| crystal | system | functional | remark | ¹⁷O C_Q [MHz] |
|---|---|---|---|---|
| amorphous InGaZnO₄ cooled from the melt at 270 K/ps | O atom (bonded to 1 In, 1 Ga and 1 Zn at 1.87 to 2.14 Å), quenched, defect-free, sample ID 8 | HSE06 on r²SCAN geometries | such values missed their lab check; a learned potential made the glass | 5.52 |